HfPtGe2 in Pmn21 (-1% biaxial strain in the (001) plane) was studied in r²SCAN, where its lattice constant a equals 3.766 Å, its unit-cell parameter b equals 5.743 Å, its c-axis lattice parameter equals 6.533 Å, its crystal density equals 12.20 g/cm^3, its mean nearest-neighbor separation equals 2.619 Å and its minimum distance from Ge to its nearest neighbors equals 2.590 Å. monoclinic TiNb5W2C4 in Pm, monoclinic (+0.8% uniaxial strain parallel to [001]) was studied in GGA-PBEsol, where its lattice constant a equals 4.836 Å, its unit-cell parameter b equals 3.049 Å, its c-axis lattice parameter equals 10.77 Å, its crystal density equals 9.709 g/cm^3, its mean nearest-neighbor separation equals 2.136 Å and its minimum distance from Nb to its nearest neighbors equals 2.152 Å.